{"formula": "cadmium sulphide (112̄0)", "sg": "R3m", "case": "8.2 Å thick film", "xc": "HSE06", "ionization potential (IP) [eV]": 6.66, "measured": "CdS (phase not stated): ionisation energy = 7.26 eV (photothreshold)"}
{"formula": "AcBr₂I (110)", "sg": "Cmcm", "case": "8.9 Å thick film", "xc": "PBEsol", "ionization potential (IP) [eV]": 5.87}
{"formula": "BeHg2Te3", "sg": "Cmc21", "case": "(100) surface, 19.6 Å film", "xc": "PBEsol", "ionization potential (IP) [eV]": 4.94}
{"formula": "ordered Hg₀.₇₅Zn₀.₂₅Te (112̄0)", "sg": "R3m", "case": "9.1 Å thick film", "xc": "HISS", "ionization potential (IP) [eV]": 5.68}
{"formula": "AgCrO3F", "sg": "C2/m", "case": "sheet, 2 layers", "xc": "r²SCAN+D3(BJ)", "ionization potential (IP) [eV]": 7.63}
{"formula": "Nb₃SBr₇", "sg": "P3m1", "case": "2D sheet, 1 layer thick", "xc": "LDA", "remark": "doubtful", "ionization potential (IP) [eV]": 6.12}
{"formula": "SrSbS₂I (110)", "sg": "P2₁/m", "case": "16.8 Å thick film", "xc": "HISS", "ionization potential (IP) [eV]": 6.66}
{"formula": "SrLi₂AsH (100)", "sg": "Cmcm", "case": "6.3 Å thick film", "xc": "PBEsol", "ionization potential (IP) [eV]": 3.96}
{"formula": "lead tin telluride PbSnTe₂", "sg": "R3̄m", "case": "(112̄0)-oriented surface, 11.2 Å thick film", "xc": "MVS", "ionization potential (IP) [eV]": 4.38}
{"formula": "ordered HgSe₀.₅Te₀.₅ (100)", "sg": "Pmn2₁", "case": "9.0 Å thick film", "xc": "r²SCAN", "ionization potential (IP) [eV]": 5.32}
{"formula": "mercury phosphide HgP₂", "sg": "Pna2₁", "case": "(100)-oriented surface, 14.7 Å thick film", "xc": "GAM", "ionization potential (IP) [eV]": 4.74}
{"formula": "GeP", "sg": "R3m", "case": "sheet, 4 layers", "xc": "PBEsol", "remark": "doubtful", "ionization potential (IP) [eV]": 4.85}
{"formula": "cadmium polonide (110)", "sg": "F4̄3m", "case": "9.5 Å thick film", "xc": "TASK", "ionization potential (IP) [eV]": 5.13}
{"formula": "ordered W₀.₅Mo₀.₅S₁.₅Se₀.₅", "sg": "Cm", "case": "2D sheet, 2-layer slab", "xc": "HSE06+D3(BJ)", "remark": "doubtful", "ionization potential (IP) [eV]": 6.09}
{"formula": "HfSeTe (110)", "sg": "F4̄3m", "case": "11.0 Å thick film", "xc": "LDA", "ionization potential (IP) [eV]": 5.37}
{"formula": "PtSiS", "case": "(100) surface slab, around 9 angstroms thick, outermost sulfur swapped out for tellurium", "xc": "HSE06", "ionization potential (IP) [eV]": 5.02}
{"formula": "strontium mercury oxide SrHgO₂", "case": "(112̄0) surface slab, around 12 angstroms thick, outermost mercury swapped out for magnesium", "xc": "PBEsol", "ionization potential (IP) [eV]": 4.39}
{"formula": "Si₄C₃Ge (010)", "sg": "Pmc2₁", "case": "11.3 Å thick film", "xc": "PBEsol", "ionization potential (IP) [eV]": 5.07}
{"formula": "InKSbH (112̄0)", "sg": "R3m", "case": "6.8 Å thick film", "xc": "MS-PBEl", "ionization potential (IP) [eV]": 3.81}
{"formula": "MgMoO4", "sg": "C2/c", "case": "sheet, 1 layer", "xc": "rVV10", "ionization potential (IP) [eV]": 8.09}
{"formula": "HgAg₂GeSe₂Te₂ (110)", "sg": "Fmm2", "case": "6.1 Å thick film", "xc": "GAM", "remark": "doubtful: the cells may differ in a second way, such as a distortion that only some of them made, so their differences needn't come from the stated change", "ionization potential (IP) [eV]": 5.20}
{"formula": "CaBiS2Cl", "sg": "C2/m", "case": "(100) surface, 6.6 Å film", "xc": "HSE06", "ionization potential (IP) [eV]": 5.96}
{"formula": "MgCd2S3", "sg": "Cmc21", "case": "(010) surface, 3.5 Å film", "xc": "HSE12s", "ionization potential (IP) [eV]": 6.67}
{"formula": "HfNH (110)", "sg": "F4̄3m", "case": "5.2 Å thick film", "xc": "r²SCAN", "ionization potential (IP) [eV]": 4.85}